| Compound | Symmetry | Case | Method | Remark | Result |
|---|---|---|---|---|---|
| gas-phase reaction SeH(OiPr) → SeH(OH) + propene | - | - | transition-state theory on ωB97M-V//PBE0-D3(BJ) | not checked against measurements | log10 of the high-pressure-limit unimolecular rate constant k∞ in s⁻¹ at 200 °C -12.8; log10 of the high-pressure-limit unimolecular rate constant k∞ in s⁻¹ at 300 °C -8.2; log10 of the high-pressure-limit unimolecular rate constant k∞ in s⁻¹ at 400 °C -4.9 |
| Al₃Sc | #221 | V_Sc at the coherent (111) twin interface, a mirror twin | PBEsol on rescaled r2SCAN geometries (VASP) | not checked against measurements; the reference site may not be converged | segregation energy at the site closest to the fault plane (negative = bound) -0.090 eV; segregation energy at the lowest-energy site near the fault (negative = bound) -0.145 eV |
| Si vacancy close to the Si(001)/SiO₂ interface in model no. 3 | - | 4.8 Å into the Si from interface 2, at a site bonded to 4 Si | hybrid DFT (HSE06) | one site in one model; one charge is only metastable; a nearby site is lower; a lower state of another sort isn't counted; the defect moves or rebonds away from this site; the carrier is trapped on other atoms nearby; not converged with the cell's size; this method missed its lab check | vertical transition level relative to the Si valence band maximum, q = -1 → -2 1.48 eV; Franck-Condon relaxation energy in charge state -2 after the vertical transition from -1 0.20 eV; vertical transition level relative to the Si valence band maximum, q = -2 → -1 1.06 eV; Franck-Condon relaxation energy in charge state -1 after the vertical transition from -2 0.22 eV; ΔQ (-1/-2) 3.0 amu^½ Å |
| Nb,N-codoped monoclinic HfO₂ (P21/c) with Nb on 12.5% of cation sites and N on 6.25% of anion sites | - | stress-free, one quasi-random Hf28Nb4O60N4 cell | r2SCAN+rVV10 | not checked against measurements | energy relative to the polar o-phase (Pca2_1) -55.7 meV per formula unit |